1. (10-14)-oriented AgRuO<sub>3</sub> surface in R-3, rhombohedral, top layer Ag, then RuO, from the bulk band edges: DFT-HSE06 electron affinity 5.34 eV
2. InSbTe<sub>3</sub> in R3m, rhombohedral: r2SCAN+rVV10 calculated least direct gap 0.75 eV, calculated band gap with spin-orbit coupling 0.00 eV
3. Cd<sub>4</sub>Te<sub>3</sub>Se in P-43m, cubic: r2SCAN+rVV10 with HSE06 band edges p type limit above valence band -0.21 eV, n type limit below conduction band -0.52 eV
4. (130)-oriented HfSe<sub>3</sub> surface in Cmcm, orthorhombic, top layer Se, then Se and HfSe: r2SCAN+rVV10 surface energy 0.32 J/m²
5. (130)-oriented Sr<sub>4</sub>SnSe<sub>5</sub> surface in I4, tetragonal, top layer Sr<sub>4</sub>SnSe<sub>5</sub>, then Sr<sub>4</sub>SnSe<sub>5</sub>, from the bulk band edges: DFT-HSE06 ionization energy 4.35 eV
6. 6H-ZnS in P63mc, (11-20) surface, ending in ZnS over ZnS, from the bulk band edges: DFT-r2SCAN electron affinity 3.60 eV; vs experiment: ZnS (zincblende, F-43m): electron affinity 3.9 eV
7. SrIn<sub>2</sub>S<sub>4</sub> in Fddd, orthorhombic, Sr vacancy, 8b lattice site, (x, y, z) = (0.12, 0.12, 0.62), growth limit where this defect forms most easily: r2SCAN+rVV10 with HSE06 band edges (remark: further charges may be stable) formation energy with Fermi level in mid gap 1.62 eV
8. (110)-oriented Nb<sub>3</sub>Al<sub>2</sub>N surface in P4<sub>1</sub>32, cubic, top layer 2 Nb, then 2 Al: DFT-r2SCAN tensile surface stress averaged over directions 1.6 N/m
9. In2TeSe4 in I4/m, interstitial Te: r2SCAN+rVV10 with HSE06 band edges transition level above valence band (+4/+3) 0.48 eV, transition level below conduction band (+4/+3) 1.57 eV, transition level above valence band (0/-2) 1.63 eV, transition level below conduction band (0/-2) 0.42 eV
10. ScGa<sub>3</sub>N<sub>4</sub> in Cm, monoclinic, neutral Ga vacancy, Wyckoff 2a, (x, y, z) = (0.75, 0, 0.42), Ga-rich chemical potentials: DFT-r2SCAN formation energy 7.14 eV
11. (100)-oriented Zn<sub>2</sub>Ni<sub>3</sub>O<sub>8</sub> surface in C2/m, monoclinic, top layer Zn, then 4 O, from the bulk band edges: r2SCAN+U ionization energy 6.88 eV
12. (0001)-oriented SiP surface in R-3m, rhombohedral, top layer P, then Si, from the bulk band edges: r2SCAN+rVV10 electron affinity 4.36 eV